Computed values

r²SCAN (relaxing) gives a Σ7(123) grain boundary in Cu with its roomy atom taken out and its tight atom taken out a mean segregation energy ΔE_seg per point defect of -1.15 eV, a specific grain-boundary energy of 0.982 J/m², a grain-boundary free volume of 0.252 angstrom and a specific grain boundary resistance of 0.1617 fΩ m².

r²SCAN (on a learned potential's structure, grain ang: 14, mesh ang: 32, relaxed ang: 10) gives the (21-30) ruthenium grain boundary containing an interstitial carbon impurity in cavity 1 a mean segregation energy ΔE_seg per point defect of -1.49 eV and a specific grain-boundary energy of 1.16 J/m².

PET-MAD (a learned potential, grain ang: 16, relaxed ang: 12) predicts that a (11-22) grain boundary in Ru with S in hole 2 and its roomy atom taken out has a mean segregation energy ΔE_seg per point defect of -1.33 eV, a specific grain-boundary energy of 0.248 J/m² and a grain-boundary free volume of 0.646 angstrom.

PET-OMATPES (a learned potential) gives the Σ3 twist (110) cobalt grain boundary with interstice 1 occupied by B and interstice 2 by S a mean segregation energy ΔE_seg per point defect of -1.22 eV, a specific grain-boundary energy of -0.389 J/m² and a grain-boundary free volume of 0.627 angstrom.